compound	case	theory	remark	result
Si dangling bond (backed by three Si) with added H near the interface of nitrided SiO2 on Si(001)	1.4 Å into the Si from interface 1	HSE	one site in one model	M_tot (spin) for charge state 0 0.00 Bohr magnetons
W on Ga's site with added F near the interface of amorphous SiO2 on amorphous InGaZnO4 (model 2)	2.5 Å into the amorphous InGaZnO4 from interface 1	HSE	one site in one model	M_tot (spin) for charge state +2 0.00 Bohr magnetons